DFT results

YRu$_2$As$_2$ (I4/mmm) by r²SCAN => ρ$_{calc}$ 8.39 g/cm³, ΔE vs. competing phases 75 meV per atom, cohesive energy (E$_{coh}$) 5.28 eV/atom, D(E$_F$) 0.41 per eV per atom
Rb$_2$SiBrF$_5$ (P4/nmm) by r²SCAN+rVV10 => ρ$_{calc}$ 3.36 g/cm³, cohesive energy (E$_{coh}$) 4.47 eV/atom
FeSbO$_3$ (Pcca) by r²SCAN+rVV10 => calculated E$_{gap}$ 1.9 eV
W3Tc (Pm-3n) by GGA-PBE => ρ$_{calc}$ 16.97 g/cm³, ΔE vs. competing phases 52 meV per atom, cohesive energy (E$_{coh}$) 7.97 eV/atom, D(E$_F$) 0.90 per eV per atom
Ba2PbPtO6 (Fm-3m) by GGA-PBE => ρ$_{calc}$ 8.43 g/cm³, ΔE vs. competing phases 81 meV per atom, cohesive energy (E$_{coh}$) 4.61 eV/atom, D(E$_F$) 0.69 per eV per atom
Cs4K2(O2)3 (Immm), gap: HSE06 by the Bethe-Salpeter equation (on r²SCAN's bands, from HSE06's gap) => energy of the lowest optically active exciton (with E$_g$ from HSE06) 2.17 eV
MgI$_2$ (magnesium iodide) (I$\bar{4}$2d) by HSE06+D3 => calculated smallest direct band-gap energy E$_g$,dir 4.69 eV, ρ$_{calc}$ 4.03 g/cm³; vs expt.: MgI2 (hexagonal, P-3m1): density = 4.43 g/cm³
HfF (R-3m) by r²SCAN+rVV10 => E$_{form}$ -2.4 eV/atom
Li$_6$CoAl$_3$ (P4/mmm) by GGA-PBE => ρ$_{calc}$ 1.86 g/cm³, ΔE vs. competing phases 46 meV per atom, cohesive energy (E$_{coh}$) 2.67 eV/atom, D(E$_F$) 0.44 per eV per atom
KTi4As5 (P-6m2, No. 187) by GGA-PBEsol => volume per atom 19 A^3/atom
RhPd (P$\bar{3}$m1) by r²SCAN => maximum magnetic moment on an individual atom 1.31 μ_B, volume magnetization μ$_{0M}$ 0.69 T, unsigned degree of spin polarisation at E$_F$ 19 %, E(lowest non-FM order) − E(FM) 16 meV per magnetic atom
MnZn$_2$As$_2$ (Pmmn), pair: Mn Zn by a learned potential => MLIP-predicted minimum pair-swap energy ΔE$_{swap}$ -0.14 eV, relative energy of the lowest alternative ordering in a small cell (MLIP) -12 meV per atom